Computed values

Calculations on the reaction [CHO2]* + Ru(EtCp)2 → EtCp* + [CHO2]Ru(EtCp) (Ru(EtCp)2 = bis(ethylcyclopentadienyl)ruthenium) at a full inhibitor layer of HCOOH (bound by HCOOH + OH* → CHO2* + H2O; 4.1 per nm²) on amorphous SiO2 with 4.1 OH per nm² (1.45 nm² cell) with rev-vdW-DF2//r2SCAN+rVV10 (remark: not checked against measurements; from a constrained structure, not a true saddle; one patch of a glass that a learned potential made; the slab has a lower form) yield a transition-state energy relative to the separated reactants of 2.54 eV and a reaction barrier from the adsorbed state of 3.26 eV.